Ag1 Bi1 Pd5 (No. 123) | r²SCAN | n(Pd 4d) per atom summed over filled states 9.4 | occupied Pd 4d band center relative to the Fermi level -2.36 eV | n(Ag 4d) per atom summed over filled states 9.8 | occupied Ag 4d band center relative to the Fermi level -4.19 eV | n(Bi 6s) per atom summed over filled states 1.7 | occupied Bi 6s band center relative to the Fermi level -11.44 eV
O7 Se3 Tl2 (No. 2) | r²SCAN | n(O 2p) per atom summed over filled states 4.7 | occupied O 2p band centre relative to the VBM -2.66 eV
α-AgF2 (Pbca) | r²SCAN | n(Ag 4d) per atom summed over filled states 9.3 | occupied Ag 4d band centre relative to the VBM -2.57 eV | n(F 2p) per atom summed over filled states 5.6 | occupied F 2p band centre relative to the VBM -3.56 eV
Mo1 Nb4 Sb4 (No. 87) | r²SCAN | n(Nb 4d) per atom summed over filled states 4.4 | occupied Nb 4d band center relative to the Fermi level -2.32 eV | n(Mo 4d) per atom summed over filled states 5.2 | occupied Mo 4d band center relative to the Fermi level -2.40 eV | n(Sb 5s) per atom summed over filled states 1.5 | occupied Sb 5s band center relative to the Fermi level -9.77 eV
Cs1 Fe2 I8 K1 (No. 12) | r²SCAN+U+rVV10 | n(Cs 5p) per atom summed over filled states 6.0 | occupied Cs 5p band centre relative to the VBM -7.30 eV | n(K 3p) per atom summed over filled states 6.0 | occupied K 3p band centre relative to the VBM -13.41 eV | n(Fe 3d) per atom summed over filled states 6.1 | occupied Fe 3d band centre relative to the VBM -5.45 eV
C1 Cr2 Ge2 Sc2 (No. 139) | r²SCAN | n(Ge 4p) per atom summed over filled states 3.3 | occupied Ge 4p band center relative to the Fermi level -2.80 eV | n(C 2p) per atom summed over filled states 3.4 | occupied C 2p band center relative to the Fermi level -4.10 eV
F6 Pb1 Rb2 Zn1 (No. 225) | r²SCAN | n(Zn 3d) per atom summed over filled states 10 | occupied Zn 3d band centre relative to the VBM -3.88 eV | n(F 2p) per atom summed over filled states 5.7 | occupied F 2p band centre relative to the VBM -3.33 eV
C15H20O3 (No. 9) | r²SCAN+rVV10 | n(C 2p) per atom summed over filled states 2.8 | occupied C 2p band centre relative to the VBM -4.84 eV | n(H 1s) per atom summed over filled states 0.7 | occupied H 1s band centre relative to the VBM -5.11 eV | n(O 2p) per atom summed over filled states 4.4 | occupied O 2p band centre relative to the VBM -3.77 eV
Ba2 In1 O6 Pu1 (No. 87) | r²SCAN+U | n(Ba 5p) per atom summed over filled states 5.9 | occupied Ba 5p band centre relative to the VBM -11.01 eV | n(In 5s) per atom summed over filled states 0.6 | occupied In 5s band centre relative to the VBM -5.22 eV | n(In 5p) per atom summed over filled states 0.8 | occupied In 5p band centre relative to the VBM -3.25 eV
Cu15Zn4In (P4/mmm) | r²SCAN | n(In 5p) per atom summed over filled states 2.8 | occupied In 5p band center relative to the Fermi level -4.06 eV
Au1 Cu1 Mn1 Zn1 (No. 216) | r²SCAN | n(Mn 3d) per atom summed over filled states 5.6 | occupied Mn 3d band center relative to the Fermi level -3.28 eV | n(Cu 3d) per atom summed over filled states 9.8 | occupied Cu 3d band center relative to the Fermi level -2.92 eV | n(Au 5d) per atom summed over filled states 9.7 | occupied Au 5d band center relative to the Fermi level -5.30 eV
I5 In2 Tl3 (No. 12) | r²SCAN+rVV10 | n(Tl 6s) per atom summed over filled states 2.0 | occupied Tl 6s band centre relative to the VBM -4.78 eV | n(Tl 6p) per atom summed over filled states 0.9 | n(In 5s) per atom summed over filled states 1.9 | occupied In 5s band centre relative to the VBM -3.06 eV | n(In 5p) per atom summed over filled states 1.0
Cu2 In2 Ni1 Rh1 Zr2 (No. 115) | r²SCAN | n(Cu 3d) per atom summed over filled states 9.7 | occupied Cu 3d band center relative to the Fermi level -3.34 eV | n(In 5s) per atom summed over filled states 1.1 | occupied In 5s band center relative to the Fermi level -6.59 eV | n(In 5p) per atom summed over filled states 2.6 | occupied In 5p band center relative to the Fermi level -3.04 eV
Ga2 Ir1 La1 Ru1 (No. 119) | r²SCAN | n(La 5d) per atom summed over filled states 1.9 | occupied La 5d band center relative to the Fermi level -2.90 eV | n(La 4f) per atom summed over filled states 0.2 | occupied La 4f band center relative to the Fermi level -1.81 eV | n(Ru 4d) per atom summed over filled states 7.5 | occupied Ru 4d band center relative to the Fermi level -1.86 eV
I5 Li2 Mn1 (No. 8) | r²SCAN+U+rVV10 | n(Mn 3d) per atom summed over filled states 5.3 | occupied Mn 3d band centre relative to the VBM -4.08 eV | n(I 5p) per atom summed over filled states 5.5 | occupied I 5p band centre relative to the VBM -1.62 eV
YScFe4B4 (P4/mmm) | r²SCAN | n(Y 4d) per atom summed over filled states 2.1 | occupied Y 4d band center relative to the Fermi level -3.26 eV | n(Sc 3d) per atom summed over filled states 1.8 | occupied Sc 3d band center relative to the Fermi level -2.85 eV | n(Fe 3d) per atom summed over filled states 6.7 | occupied Fe 3d band center relative to the Fermi level -2.73 eV
In2 K1 O2 Rb1 (No. 8) | r²SCAN | n(In 5p) per atom summed over filled states 1.2 | occupied In 5p band centre relative to the VBM -2.38 eV | n(O 2p) per atom summed over filled states 5.0 | occupied O 2p band centre relative to the VBM -3.49 eV
BiHgN (C2/m) | r²SCAN+rVV10 | n(Bi 6s) per atom summed over filled states 1.9 | occupied Bi 6s band center relative to the Fermi level -11.21 eV | n(Bi 6p) per atom summed over filled states 3.6 | occupied Bi 6p band center relative to the Fermi level -2.57 eV | n(Hg 5d) per atom summed over filled states 9.9 | occupied Hg 5d band center relative to the Fermi level -7.45 eV
BaYF5 (P4/mmm) | r²SCAN | n(Ba 5p) per atom summed over filled states 5.9 | occupied Ba 5p band centre relative to the VBM -8.58 eV | n(Y 4d) per atom summed over filled states 0.9 | occupied Y 4d band centre relative to the VBM -2.87 eV | n(F 2p) per atom summed over filled states 5.7 | occupied F 2p band centre relative to the VBM -1.76 eV
Pt4 Sc1 Zn3 (No. 139) | r²SCAN | n(Sc 3d) per atom summed over filled states 1.9 | occupied Sc 3d band center relative to the Fermi level -3.16 eV | n(Pt 5d) per atom summed over filled states 9.2 | occupied Pt 5d band center relative to the Fermi level -3.51 eV | n(Zn 3d) per atom summed over filled states 10 | occupied Zn 3d band center relative to the Fermi level -7.43 eV
Ba1 Mg1 Sr14 (No. 38) | r²SCAN | n(Ba 5p) per atom summed over filled states 6.0 | occupied Ba 5p band center relative to the Fermi level -14.62 eV
Au2 La2 Zn1 (No. 12) | r²SCAN | n(La 5d) per atom summed over filled states 2.3 | occupied La 5d band center relative to the Fermi level -2.16 eV | n(La 4f) per atom summed over filled states 0.2 | occupied La 4f band center relative to the Fermi level -1.93 eV | n(Au 5d) per atom summed over filled states 9.6 | occupied Au 5d band center relative to the Fermi level -4.95 eV
Al4 Ca2 Ga1 Pd3 (No. 115) | r²SCAN | n(Al 3p) per atom summed over filled states 2.3 | occupied Al 3p band center relative to the Fermi level -2.92 eV
LiTlZnCl4 (P21/m) | r²SCAN+rVV10 | n(Tl 6s) per atom summed over filled states 2.0 | occupied Tl 6s band centre relative to the VBM -2.63 eV | n(Tl 6p) per atom summed over filled states 0.7 | n(Zn 3d) per atom summed over filled states 10 | occupied Zn 3d band centre relative to the VBM -5.07 eV | n(Cl 3p) per atom summed over filled states 5.6